Rh3ScC(1 0 0) slab (space group Pm-3m, #221), outermost layer ScRh, subsurface Rh2C and, on the other side, outermost layer Rh2C, subsurface ScRh by DFT-r2SCAN -> mean surface energy 1.89 J/m², mean tensile surface stress averaged over directions 4.0 N/m
C6H4CsNO3 (space group P21/c, #14), S-on-O substitution, Wyckoff position 4e at (0.3, 0.07, 0.97), chemical potentials fixed by the host's decomposition products by r2SCAN+rVV10 with HSE06 band edges -> formation energy with Fermi level in mid gap 0.83 eV
baddeleyite TiO2, Al-on-Ti substitution by DFT-HSE06 -> transition level above valence band (+1/0) 0.54 eV, transition level below conduction band (+1/0) 3.30 eV, transition level above valence band (0/-1) 0.74 eV, transition level below conduction band (0/-1) 3.10 eV
monoclinic Ga2O3, pair made of a Cl-on-O substitution and a Ti-on-Ga substitution by PBE0 -> binding energy (positive if they attract) (Cl_O(+1) + Ti_Ga(+1) → Cl_O–Ti_Ga(+2)) -0.67 eV, binding energy (positive if they attract) (Cl_O(+1) + Ti_Ga(0) → Cl_O–Ti_Ga(+1)) -0.04 eV
HgCu2SiTe3Se (space group Cm, #8), Mg-on-Cu substitution, under the most favorable growth conditions for the defect by r2SCAN+rVV10 with HSE06 band edges -> formation energy with Fermi level in mid gap 0.99 eV
CaAg2O4 (space group I41/a), Ca vacancy by DFT-HSE06 -> transition level above valence band (+3/+2) 0.62 eV, transition level below conduction band (+3/+2) 1.86 eV, transition level above valence band (-1/-2) 1.39 eV, transition level below conduction band (-1/-2) 1.09 eV
Al4C2SeS (space group I-4), Co on Al's site by r2SCAN with HSE06 band edges -> emission width at 300 K (hole capture at charge -1) 0.34 eV
MgCdSe2 (space group P3m1), Tm on Cd's site by r2SCAN+rVV10 with HSE06 band edges (remark: 4f levels left out) -> transition level above valence band (+1/0) 2.33 eV, transition level below conduction band (+1/0) 0.04 eV